Calculated properties

Calculations on interstitial H at the metastable form of the coincidence interface of NiAl(110) with N-terminated wurtzite AlN(000-1) (solute coverage 1 atom per 0.93 nm², 8:11 coincidence cell, 12.4° rotation, AlN strained 3.7% and -2.7%) with DFT (r2SCAN) (remark: this method missed its lab check; an idealized interface, with no sites tried inside the AlN; the clean interface may be only metastable; the conductor would break within itself first; the fracture surfaces are metastable) yield a Δ(2γ_int) per solute atom in the Rice-Wang model, solute on the NiAl fracture surface (negative = embrittling) of -0.71 eV and a ΔW_sep/A, solute on the NiAl fracture surface of -0.12 J m-2.
Calculations on an In atom (bonded to 5 O; to 6 O without the defect; 2.37 Å from the defect) at an O vacancy holding one H (charge +1; as H on metal; the missing O was bonded to 3 In and 1 Ga; nearest metals Ga at 1.9 Å, In at 2.2 Å, In at 2.4 Å, In at 2.5 Å and Ga at 3.4 Å) in In-Ga-Zn oxide (amorphous, 2:1:2 metal atomic ratio) with HSE06 on r2SCAN geometries (remark: such values missed their lab check, which had only other elements; a learned potential made the glass; the sign means little, as η is near 1) yield a ¹¹⁵In quadrupolar coupling constant C_Q of 127 MHz.
Calculations on the gas-phase dissociative ionization e⁻ + allyl → C2H3⁺ + CH2 + 2 e⁻ (parent molecule: allyl radical) with r2SCAN-D4//ωB97X-D3(BJ) (remark: not checked against measurements) yield a 0 K thermochemical threshold energy of 13.90 eV.
With ωB97M-V/SMD//B3LYP-D4, we obtain for the aqueous cleavage of the Ge-O bond of Ge(OH)3-OH by HF (3 further explicit waters, etchant at 1 mol/L, associative path) (remark: this method missed its lab check) a Gibbs energy of activation at 25 °C taken as the largest increase from the reactants or any preceding minimum of 38.7 kJ/mol, a log10 of the pseudo-first-order Eyring rate constant per bond in s⁻¹ at 25 °C and 1 mol/L etchant of 6.0 and a base-10 logarithm of the second-order rate constant per bond in L/(mol·s) from the Eyring equation at 25 °C and infinite dilution of 6.0.
Calculations on the reaction Ru(dmbd)(CO)3 → Ru(dmbd)(CO)2* + CO (Ru(dmbd)(CO)3 = tricarbonyl(2,3-dimethylbutadiene)ruthenium) at a full inhibitor layer of butanal (bound by butanal → C4H8O*; 0.9 per nm²) on NH2/NH-terminated amorphous Si3N4 (4.3 NH2/nm², 4.3 NH/nm²) (A = 1.16 nm², P = 10 Pa) with transition-state theory on rev-vdW-DF2//r2SCAN+rVV10 (remark: not checked against measurements; a spectator ligand has slipped on or left its metal; from a constrained structure, not a true saddle; its edge-sharing tetrahedra may be unusually reactive; one patch of a glass that a learned potential made; the constraint may raise the top; the slab has a lower form; the true top may be higher; with estimated vibrations) yield a log10 of net reaction events per site per second at 150 °C, disregarding competing reactions of -16.9, a log10 of net reaction events per site per second at 250 °C, disregarding competing reactions of -13.7 and a log10 of net reaction events per site per second at 350 °C, disregarding competing reactions of -11.5.
With DFT (r2SCAN), we obtain for an additional O atom in a-W36Si14N50 (in one cell, at the highest saddle of the easiest endless path, with nearby atoms W 2.01, W 2.03, W 2.06, Si 2.11, N 2.23 Å away) (remark: a learned potential made the glass) a QTAIM charge on O of -1.20 e, an approximate partial volume of O of 8.9 Å3 and a largest displacement magnitude among host atoms (on N) of 0.31 Å.
Calculations on the aqueous reaction HF + SiF3(OAs(OH)2) → SiF4 + As(OH)3 (undissociated molecules at 1 mol/L in pure water, no explicit solvent) with LC-ωPBE-D3(BJ)/SMD//B3LYP-D4 (remark: checked against only a few measurements; the continuum hydrates HF too weakly) yield a Gibbs free energy of reaction at 25 °C of -12.7 kJ/mol.
Calculations on OH adsorbed on PtSi(011) with Si termination (axes b < a < c) (slab area 1.58 × 10⁻¹⁴ cm² per cell) with optB88-vdW//rev-vdW-DF2 (remark: not checked against measurements; the surface itself rearranges; lies above a mixture of thinner and denser layers in rev-vdW-DF2) yield an integral formation energy per adsorbate at 7.6 nm⁻², H2O(g)/H2(g) references of -1.22 eV and an integral formation energy per adsorbate at 10.1 nm⁻², H2O(g)/H2(g) references of -1.08 eV.
Calculations on a Zn atom (neighbours O at 1.88, 1.92, 1.99 and 2.20 Å; nearest metal Zn at 2.62 Å; 4.67 Å from the defect) at an O vacancy (charge +1; the missing O was bonded to 5 Zn; nearest metals Zn at 2.2 Å, Zn at 2.2 Å, Zn at 2.3 Å, Zn at 2.4 Å and Zn at 2.7 Å) in amorphous ternary oxide containing gallium and zinc in a mole ratio of 1 to 5 with LAK on r2SCAN geometries (remark: a learned potential made the glass; it may ionize in a larger cell; this form is never the stable one in HSE06) yield an atomic s spin population ρ_s in the PAW sphere of 0.003 electrons, a p-projected spin density integrated over the atomic PAW sphere of 0.003 electrons and a l = 2 spin population in the atom's PAW augmentation sphere of 0.002 electrons.
Calculations on tetragonal (P42/nmc) HfO2 doped with Sn on 3.12% of the cation sites, plus uncompensated vacancies on 1.56% of the O sites (unstressed, disorder represented by a single Hf31SnO63 quasirandom cell) with r2SCAN+rVV10 (remark: the cell is held, and may deform if free) yield an ω_eff of the polar phonons of 129 cm⁻¹.
Calculations on a Ga atom (bonded to 5 O; 2.95 Å from the defect) at interstitial H (charge +1; as a hydroxyl; nearest metals Ga at 2.4 Å, In at 2.5 Å, Ga at 2.5 Å, Zn at 2.6 Å and Ga at 2.9 Å) in In-Ga-Zn oxide (amorphous, 2:2:1 metal atomic ratio) with HSE06 on r2SCAN geometries (remark: such values missed their lab check; a learned potential made the glass) yield a ⁷¹Ga NMR quadrupolar coupling parameter C_Q of 17.2 MHz.
Calculations on an O atom (bonded to 1 In, 1 Ga and 2 Zn; 2.82 Å from the defect) at interstitial H (charge -1; as H on metal; nearest metals Zn at 1.7 Å, Ga at 1.8 Å, In at 2.6 Å, Ga at 3.2 Å and Zn at 3.2 Å) in In-Ga-Zn oxide (amorphous, 3:1:2 metal atomic ratio) with HSE06 on r2SCAN geometries (remark: such values missed their lab check; a learned potential made the glass; usually not the lowest form at this charge; the sign means little, as η is near 1) yield a ¹⁷O C_Q of -2.67 MHz.
With r2SCAN+rVV10, we obtain for oxygen-doped wurtzite Al0.75Sc0.25N (6.25% of the anion sites) with 2.08% compensating cation vacancies ((0001) film, 0% biaxial strain, one Al35Sc12N45O3 SQS) an effective CN of Al of 4.0, an average bond length of Al of 1.895 Å, an effective CN of Sc of 4.1, an average bond length of Sc of 2.073 Å, an effective CN of N of 3.8 and an average bond length of N of 1.927 Å.
Calculations on a C atom (in C6H10; bonded to 2 H and 2 C; one of 2 alike) of reacted 3-hexyne (inserted into a surface Si-O bond) on dehydrated a-SiO2 surface carrying free OH groups (1.4 per nm²) alongside strained, exposed Si atoms (0.69 nm⁻² coverage) with r2SCAN on r2SCAN+rVV10 geometries (remark: one small patch, and a learned potential made the glass; the surface is metastable, as it has a lower form; other products may be lower) yield a net Bader charge of the carbon atom in the ground state of 0.05 e, a final-state partial charge on C from Bader analysis, including the charge of the core hole of -1.12 e, a ΔN_Bader of the adsorbate (core-hole state minus ground state, overestimates charge transfer) of 0.19 and a spread of the C 1s initial-state shifts across like atoms (highest minus lowest) of 0.11 eV.
With transition-state theory on optB88-vdW//r2SCAN+rVV10, we obtain for RuO4 adsorbed on a full inhibitor layer of butylamine (bound by BuNH2 → C4H10N* + ½ H2; 6.1 per nm²) on bare Cu(111) (1.48 nm² cell, gas at 10 Pa) (remark: not checked against measurements; it binds more strongly between the inhibitors; the adsorbed precursor is ionized, so this holds only at about one per cell; with estimated vibrations) a common logarithm of the fraction of sites occupied by the intact molecule at equilibrium at 250 °C, disregarding reactions of -4.1.
With r2SCAN+rVV10, we obtain for a free-standing α-PbO2-type (Pbcn) SnO2(110) slab with 3 cation layers (pristine surface, indexed using lattice parameters 4.7, 5.7 and 5.2 Å) (remark: not checked against measurements) a tensile (+) or compressive (−) surface stress along the cell's 5.23 Å axis of -1.70 N/m, a tension-positive surface stress at right angles to the cell's 5.23 Å side of -0.95 N/m and a surface shear stress magnitude along the 5.23 Å cell vector of 0.00 N/m.
Calculations on a Ga atom (neighbours O at 1.82, 1.84 and 1.85 Å; H at 1.70 Å; nearest metal Zn at 2.95 Å; 1.7 Å from the defect) at an O vacancy holding one H (charge +1; as H on metal; the missing O was bonded to 1 In, 1 Ga and 2 Zn; nearest metals Ga at 1.9 Å, Zn at 2.0 Å, Zn at 2.4 Å, In at 2.8 Å and Zn at 3.6 Å) in In-Ga-Zn oxide (amorphous, 1:3:6 metal atomic ratio) with DFT (r2SCAN) (remark: such values missed their lab check; a learned potential made the glass) yield a ⁷¹Ga NMR quadrupolar coupling parameter C_Q of 25.3 MHz and an EFG asymmetry parameter η of 0.16.
With r2SCAN on r2SCAN+rVV10 geometries, we obtain for an N atom (in C6H18N3Si; bonded to 2 C and Si) of reacted SiH(NMe2)3 (split into C6H18N3Si (on Co and Si) and H (on Co)) on adsorbate-free CoSi2(111) cut to expose an intact Si-Co-Si sandwich layer (0.91 nm⁻² coverage) (remark: other products may be lower) a net Bader charge of the nitrogen atom in the ground state of -1.55 e.
Calculations on gaseous SiClI2 (name: chlorodiiodosilyl radical) with r2SCAN-D4//ωB97X-D3(BJ) yield an adiabatic ionisation potential (AIP) of 7.49 eV.
With ωB97M-V/SMD//B3LYP-D4 with no outer waters, we obtain for the aqueous species Ru(S2O3)(H2O)5⁺ (octahedral, doublet, ligand bound by 1 S; ligand, in any protonation state: thiosulfate) a HOMO energy level (E_HOMO) of -9.183 eV, an E(LUMO) (may correspond to a diffuse state) of -1.576 eV, a continuum solvation energy of -520.5 kJ/mol and a dipole moment (origin at the center of mass) of 30.41 D.
Calculations on an In atom (bonded to 3 O at 2.11 to 2.24 Å and 1 Zn at 2.76 Å; 1.6 Å from the defect's centre; 1.4 Å into the amorphous InGa3Zn2O8 from the interface) at an O vacancy (charge 0; 2.5 Å into the amorphous InGa3Zn2O8 from the interface) in a stack of a-HfO2/a-InGa3Zn2O8 stack with r2SCAN ΔSCF on HSE06 geometries (remark: atoms' shifts narrowly missed their lab check; one small model of the interface) yield a ΔBE (In 3d, same atom, with defect minus without) of 0.17 eV.
Calculations on the reaction Al(N(CH3)2)3* + Ti(N(CH3)2)2Cl2* → Al(N(CH3)2)3Cl* + Ti(N(CH3)2)2Cl* on Al-terminated γ-TiAl(110) with RPBE//rev-vdW-DF2 yield an E_TS − E_IS, with the reactants adsorbed separately as the initial state of 1.66 eV.
With HSE06-D3(BJ)//r2SCAN+rVV10, we obtain for the reaction HfI4 → HfI3* + I* on amorphous HfO2 surface with an OH density of 6.7 nm⁻² (1.19 nm² of surface per supercell) (remark: r2SCAN+rVV10 missed its lab check on barriers; one patch of a glass that a learned potential made) a transition-state energy relative to the adsorbed state of 0.67 eV and a transition-state energy relative to the separated reactants of -2.76 eV.
Calculations on gaseous WCp(CO)2 (name: dicarbonyl(cyclopentadienyl)tungsten) with ωB97M-V//ωB97X-D3(BJ) (remark: a ground state's spin is unsure) yield a doublet–quartet electronic energy gap (E_D − E_Q) of 0.08 eV.